First-principles data

The neutral niobium vacancy (Vac_Nb) (next to 4 Nb and 12 V) in ZrNb₃V₈ (No. 156) (36-site supercell, all Δμ = 0 relative to the elemental phases) was studied in PBEsol, where its formation energy equals 5.57 eV.

Neutral indium on the aluminum site (InAl) (next to 6 In and 3 La) in LaInAl (No. 157) (27-site supercell, all Δμ = 0 relative to the elemental phases) was studied in PBEsol, where its formation energy equals -0.01 eV.

Within LDA, a neutral W-on-Al antisite (next to 6 Al and 6 Ti) in Ti3WAl2C2 (P3m1) (32-atom cell, from the pure elements) (remark: doubtful: it includes the strain energy of another functional's geometry) is found to have a formation energy of 2.36 eV.

Within HSE06, the neutral lanthanum vacancy (VLa) (next to 3 S and 3 Se) in La₈GeSe₄S₃ (No. 166) (32-site supercell, all Δμ = 0 relative to the elemental phases) (remark: doubtful: it includes the strain energy of another functional's geometry) is found to have a formation energy of 2.22 eV.

The neutral molybdenum vacancy (Vac_Mo) (next to 3 S and 3 Se) in MoVS₃Se (No. 156) (36-site supercell, all Δμ = 0 relative to the elemental phases) was studied in r2SCAN+rVV10 (remark: doubtful: it includes the strain energy of another functional's geometry), where its formation energy equals 6.08 eV.

Neutral interstitial phosphorus (Pᵢ) in α-WP₂ (W-rich environment, 36 atoms per supercell) was studied in BEEF-vdW (remark: doubtful: it includes the strain energy of another functional's geometry), where its formation energy equals 4.93 eV.

The neutral scandium vacancy (VSc) in MgSc₂Au₄Al (No. 166) (32-site supercell, all Δμ = 0 relative to the elemental phases) was studied in PET-MAD-S 1.6 (machine-learned potential), where its formation energy equals 2.51 eV.

The neutral hydrogen interstitial (Hᵢ) in Hf₉In₂Al (No. 123) (24-site supercell, all Δμ = 0 relative to the elemental phases) was studied in r2SCAN, where its formation energy equals -0.67 eV.

Within MS0, the neutral selenium vacancy (VSe) in ordered Hg₀.₇₅Zn₀.₂₅S₀.₅Se₀.₅ (No. 25) (32-site supercell, all Δμ = 0 relative to the elemental phases) (remark: doubtful: it includes the strain energy of another functional's geometry) is found to have a formation energy of 1.32 eV.

Within SevenNet-l3i5 (machine-learned potential), the neutral oxygen vacancy (VO) (site 2 of 8) in Cd₃Ga₂GeO₈ (No. 8) (28-site supercell, all Δμ = 0 relative to the elemental phases) is found to have a formation energy of 2.65 eV.

A neutral Nb vacancy (next to 4 C and 2 N) in TiNb3C2N2 (I4/mmm) (32-atom cell, from the pure elements) was studied in PBEsol, where its formation energy equals 3.88 eV.

Neutral interstitial iridium (Irᵢ) in ordered Ba₀.₅Ca₀.₅IrN (No. 115) (24-site supercell, all Δμ = 0 relative to the elemental phases) was studied in MACE-MPA-0 (machine-learned potential), where its formation energy equals 2.45 eV.

The neutral hydrogen interstitial (Hᵢ) in MgIr₃ (No. 139) (Ir-rich environment, 32 atoms per supercell) was studied in r2SCAN, where its formation energy equals 0.41 eV.

The neutral platinum vacancy (VPt) (next to 1 Fe, 7 Ni and 4 Pt) in FePt₆Ni₅ (No. 65) (36-site supercell, all Δμ = 0 relative to the elemental phases) was studied in r2SCAN, where its formation energy equals 1.90 eV.

The neutral ruthenium vacancy (VRu) in RuCu₃Zn₄ (No. 123) (32-site supercell, all Δμ = 0 relative to the elemental phases) was studied in r2SCAN+SOC (remark: doubtful: it includes the strain energy of another functional's geometry), where its formation energy equals 0.49 eV.

The neutral germanium vacancy (VGe) (site 2 of 2) in YGe₂TaO₈ (No. 82) (24-site supercell, all Δμ = 0 relative to the elemental phases) was studied in LAK (remark: doubtful: it includes the strain energy of another functional's geometry), where its formation energy equals 10.80 eV.

A neutral Au-on-Sn antisite (site 3 of 3) in Ni2Au3CuSn6 (P-3m1) (36-atom cell, from the pure elements) was studied in HSE06 (remark: doubtful: it includes the strain energy of another functional's geometry), where its formation energy equals 0.92 eV.

Within LDA, neutral interstitial zinc (Znᵢ) in ordered Mg₀.₅Zn₀.₅O (No. 26) (32-site supercell, all Δμ = 0 relative to the elemental phases) (remark: doubtful: it includes the strain energy of another functional's geometry) is found to have a formation energy of 3.80 eV.

Within r2SCAN+rVV10, neutral silicon on the lithium site (SiLi) in Li₂IrSi₃ (No. 194) (36-site supercell, all Δμ = 0 relative to the elemental phases) is found to have a formation energy of 1.96 eV.

Within PET-OMAD-S (machine-learned potential), a neutral Mo-on-Nb antisite (site 4 of 5) in TaNb14Mo (P4/mmm) (32-atom cell, from the pure elements) is found to have a formation energy of -0.25 eV.

The neutral hydrogen interstitial (Hᵢ) in Fe₂Pd₆Au (No. 69) (27-site supercell, all Δμ = 0 relative to the elemental phases) was studied in PBEsol, where its formation energy equals -0.14 eV.

A neutral O vacancy in SrHfO3 (R-3) (30-atom cell, from the pure elements) was studied in MACE-MPA-0+D3(BJ) (machine-learned potential), where its formation energy equals 7.14 eV.

Within SevenNet-l3i5 (machine-learned potential), a neutral Se-on-Te antisite (site 4 of 6) in a sheet of Bi5SbSe3Te6 (30-atom cell, from the pure elements) is found to have a formation energy of -0.15 eV.

Neutral boron on the iridium site (BIr) in Ba₂Ir₂BGe₂ (No. 12) (28-site supercell, all Δμ = 0 relative to the elemental phases) was studied in PBEsol, where its formation energy equals 2.10 eV.